Simulation summary

We ran r2SCAN with half a core hole on an O atom (neighbours Ga at 1.85 Å (which has 4 O), In at 2.09 Å (5 O), In at 2.23 Å (5 O); 2.83 Å from the defect) at an O vacancy (charge +2; the missing O was bonded to 3 In and 1 Ga; nearest metals In at 2.2 Å, Ga at 2.2 Å, In at 2.4 Å, In at 2.9 Å and Zn at 3.5 Å) in amorphous InGaZnO4 (a-InGaZnO4) (spectral broadening 1 eV, measured ZnO peak used as the energy calibration standard) (remark: not checked against measurements; a learned potential made the glass) and found that its peak cross-section of the O K-edge absorption (1st of 3 peaks) is 0.92 Mb, its peak cross-section of the O K-edge absorption (2nd of 3 peaks) is 0.97 Mb and its peak cross-section of the O K-edge absorption (3rd of 3 peaks) is 0.93 Mb.